Within GGA-PBEsol, As1 Au2 Ba1 P1 Sr1 in #20 (remark: doubtful: it relaxed to a cell whose proportions differ from the given one's by over 8%) is found to have a formation energy per atom of -0.84 eV atom⁻¹.

Substitutional Sr on the Nb site (SrNb) in fergusonite yttrium niobate (1 in every 4 substituted) was studied in r2SCAN+rVV10, where its substitution energy E_sub equals 8.15 eV.

B19 MoPt was studied in HSE (remark: doubtful: it includes the strain energy of another functional's geometry), where its formation energy per atom equals -0.37 eV atom⁻¹.

The (100) surface of Zr3TiN4 in I4/mmm (11.2 Å film) was studied in HSE, where its E_vac − EF equals 2.17 eV.

As4 Ni1 Pd1 Sr2 (010) in #38 (11.1 Å thick) was studied in HSE (remark: doubtful: it includes the strain energy of another functional's geometry), where its surface energy per unit area equals 0.84 J m-2.

Within GGA-PBEsol, TaNbW2Co12 in Fmm2 is found to have an average volume per atom of 11.4 Å³/atom.

Co6 Ni6 Pd3 Pt1 in #42 was studied in r²SCAN, where its mean interatomic distance between palladium and its 12 nearest neighbouring atoms equals 2.566 Å.

H4 K2 Mg1 (001) in #139 (13.4 Å thick) was studied in GGA-PBEsol, where its CBM depth below vacuum equals 0.69 eV.

Cd1 Hg2 Se6 Zn3 in #25 was studied in GGA-PBEsol, where its average volume per atom equals 25.4 Å³/atom.

Within vdW-DF, substitutional Bi on the Pd site (BiPd) (site 3 of 3) in vysotskite (palladium sulfide) (1 in every 16 substituted) (remark: doubtful: it includes the strain energy of another functional's geometry) is found to have a substitution energy E_sub of 0.47 eV.

Ta substituting for Ca in orthorhombic CaZrO3 in Pnma (1 in 8) was studied in HSE, where its substitution energy E_sub equals 5.81 eV.

K2Zn2ScInCl12 in C2 was studied in PET-MAD-S 1.6 (machine-learned potential), where its bulk modulus equals 20 GPa.

Within r2SCAN+rVV10, substitutional Hg on the Al site (HgAl) in Al1 P1 S3 Se1 in #1 (1 in every 6 substituted) is found to have a substitution energy E_sub of 3.46 eV.

A (100) film of HfNbAg (about 8 Å thick, with Cu for the outermost Ag) was studied in HSE, where its DOS within ~0.2 eV of EF equals 0.665 states/eV per atom.

Within r²SCAN, Sn substituting for P in LaCrP2O8 in P-3 (1 in 6) is found to have a lattice parameter a of 4.936 Å, a cell length c of 6.932 Å, an average nearest-neighbor distance at the 4-coordinate dopant site of 1.933 Å and a per-atom volume change ΔV/V0 of 2.457 %.

Ca1 P1 Zr1 (001) in #129 (7.7 Å thick) was studied in GGA-PBEsol, where its surface energy per unit area equals 0.51 J m-2.